## aluminum phosphate in P4_2/mnm, No. 136
r²SCAN, of the electrons alone, at long wavelengths results
optical index n: 1.384
birefringence Δn: 0.002
measured: AlPO4 (berlinite, P3121): refractive index 1.524 (mean of ordinary and extraordinary indices, wavelength not clearly stated)